{"formula": "orthorhombic CuPdCa", "sg": "Pnma, no. 62", "xc": "r2SCAN meta-GGA", "calculated band gap [eV]": 0.00}
{"formula": "AgZnGaS3", "sg": "Cm", "xc": "an optimally tuned hybrid with spin-orbit coupling", "calculated band gap [eV]": 2.37}
{"formula": "tetragonal TaTiC₂", "sg": "I4₁/amd, no. 141", "xc": "r2SCAN meta-GGA", "calculated band gap [eV]": 0.00}
{"formula": "rhombohedral BaZrB₂O₆", "sg": "R3̄c, no. 167", "xc": "HSE06 hybrid DFT", "calculated band gap [eV]": 6.04}
{"formula": "monoclinic Ba₂Ge₃O₈", "sg": "C2/m, no. 12", "xc": "an optimally tuned hybrid with spin-orbit coupling", "calculated band gap [eV]": 5.21}
{"formula": "monoclinic Y₂PbTe₄", "sg": "P2/m, no. 10", "xc": "HSE06 hybrid DFT", "calculated band gap [eV]": 1.72}
{"formula": "tetragonal BiPd₂", "sg": "I4/mmm, no. 139", "observed": "BiPd2 (phase not stated): band gap = 0 eV (a metal, no gap)", "xc": "r2SCAN+rVV10", "calculated band gap [eV]": 0.00}
{"formula": "monoclinic Pt₈PdTc₂", "sg": "C2/m, no. 12", "xc": "r2SCAN meta-GGA", "calculated band gap [eV]": 0.00}
{"formula": "orthorhombic MnSr₂As₂", "sg": "Ibam, no. 72", "xc": "r2SCAN+rVV10", "calculated band gap [eV]": 1.33}
{"formula": "γ-AlBaF₅", "xc": "DD-RSH-CAM with spin-orbit coupling", "calculated band gap [eV]": 13.91}
{"formula": "orthorhombic Mn₂YB₆", "sg": "Immm, no. 71", "xc": "r2SCAN meta-GGA", "calculated band gap [eV]": 0.00}
{"formula": "tetragonal GaKTe₂", "sg": "I4̄2d, no. 122", "xc": "r2SCAN meta-GGA", "calculated band gap [eV]": 1.82}
{"formula": "rhombohedral SnMnF₆", "sg": "R3̄, no. 148", "xc": "HSE06 hybrid DFT", "calculated band gap [eV]": 3.96}
{"formula": "rhombohedral AgCNTe", "sg": "R3m, no. 160", "xc": "HSE06 hybrid DFT", "calculated band gap [eV]": 2.67}
{"formula": "monoclinic LaP₇", "sg": "P2₁/c, no. 14", "xc": "G0W0 with spin-orbit coupling", "calculated band gap [eV]": 1.44}
{"formula": "orthorhombic Ag₃AsS₄", "sg": "Pmn2₁, no. 31", "xc": "HSE06 hybrid DFT", "calculated band gap [eV]": 1.65}
{"formula": "monoclinic Mn₃NaCl₈", "sg": "C2/m, no. 12", "xc": "HSE06 hybrid DFT", "calculated band gap [eV]": 0.91}
{"formula": "orthorhombic Cd₃PI₃", "sg": "Cmc2₁, no. 36", "xc": "TASK", "calculated band gap [eV]": 2.87}
{"formula": "GaSiTe", "sg": "R-3m", "xc": "DD-r2SCANH with spin-orbit coupling", "calculated band gap [eV]": 1.25}
{"formula": "Sr3Al3TaSi2O14", "sg": "P321", "xc": "HSE06 hybrid DFT", "calculated band gap [eV]": 6.42}
{"formula": "RhLuO₃ perovskite", "observed": "band gap = 2.2 eV (perovskite, approximate)", "xc": "HSE06 hybrid DFT", "calculated band gap [eV]": 2.78}
{"formula": "monoclinic W₂Ba₂N₅", "sg": "C2/m, no. 12", "xc": "HSE06 hybrid DFT", "calculated band gap [eV]": 0.78}
{"formula": "orthorhombic Mg₃TeSe₂", "sg": "Cmc2₁, no. 36", "xc": "evGW0", "calculated band gap [eV]": 4.45}
{"formula": "CaZrGeO5", "sg": "P-1", "xc": "evGW0", "calculated band gap [eV]": 6.76}
{"formula": "tetragonal Y₂Ba₃O₆", "sg": "I4/mmm, no. 139", "xc": "r2SCAN0", "calculated band gap [eV]": 4.91}
{"formula": "orthorhombic RhFeZnO₄", "sg": "Imma, no. 74", "xc": "r2SCAN+U", "calculated band gap [eV]": 1.14}
{"formula": "carlfriesite (CaTe₃O₈)", "xc": "DD-r2SCANH with spin-orbit coupling", "calculated band gap [eV]": 4.47}
{"formula": "Sn2SeS", "sg": "P21/c", "xc": "HSE06 hybrid DFT", "calculated band gap [eV]": 1.14}
{"formula": "CuMg2GaSe4", "sg": "I-42m", "xc": "HSE06 hybrid DFT", "calculated band gap [eV]": 2.22}
{"formula": "orthorhombic Cd₂HgS₃", "sg": "Fdd2, no. 43", "xc": "r2SCANh", "calculated band gap [eV]": 1.47}
{"formula": "tetragonal GaCuSiSe₄", "sg": "I4̄, no. 82", "xc": "HSE06 hybrid DFT", "calculated band gap [eV]": 2.66}
{"formula": "triclinic InZn₃AgS₅", "sg": "P1, no. 1", "xc": "r2SCAN meta-GGA", "calculated band gap [eV]": 1.74}